Task: estimate the ωB97M-V/SMD//B3LYP-D4 result for the second intermediate in the aqueous cleavage of the Sn-O bond of Sn(OH)-OSnOH (a cluster model of SnO) by H2O2 (keeping its O-O bond) (3 further explicit waters, etchant at 1 mol/L, a path on which the metal first binds the new group; at this point: with the bond whole and a new group other than water on the metal).
Answer: Sn-O Wiberg bond order (bond to the leaving group) 0.50, intrinsic atomic orbital charge on the central Sn 1.12 e and intrinsic atomic orbital charge on the leaving O -0.87 e

Task: estimate the ωB97M-V/SMD//B3LYP-D4 result for the second intermediate in the aqueous cleavage of the Sn-O bond of SnF3-OSi(OH)3 (a cluster model of a silicate of Sn) by F⁻ (3 further explicit waters, etchant at 1 mol/L, a path on which the metal first binds the new group; at this point: with the bond whole and a new group other than water on the metal).
Answer: Sn-O Wiberg bond order (bond to the leaving group) 0.32, intrinsic atomic orbital charge on the central Sn 2.10 e and intrinsic atomic orbital charge on the leaving O -0.88 e

Q: What does ωB97M-V/SMD//B3LYP-D4 give for the second TS in H3PO4-induced cleavage of the Sn-O bond of SnF3-OSi(OH)3 in water (cluster model of an Sn silicate) (3 further explicit waters, etchant at 1 mol/L, a path on which the metal first binds the new group; at this point: H transfer)?
A: The Sn-O Wiberg bond order (bond to the leaving group) is 0.38, the intrinsic atomic orbital charge on the central Sn is 2.10 e and the intrinsic atomic orbital charge on the leaving O is -0.92 e.

Task: estimate the ωB97M-V/SMD//B3LYP-D4 result for TS3 (aqueous Sn–O cleavage by HF2⁻, Sn(OH)F2-OSn(OH)3 cluster model of SnO2) (3 further explicit waters, etchant at 1 mol/L, a path on which the metal first binds the new group; at this point: Sn-O forms and Sn-O breaks).
Answer: Sn-O Wiberg bond order (bond to the leaving group) 0.18, intrinsic atomic orbital charge on the central Sn 2.07 e, intrinsic atomic orbital charge on the leaving O -0.87 e and Sn-O Wiberg bond order (forming bond) 0.25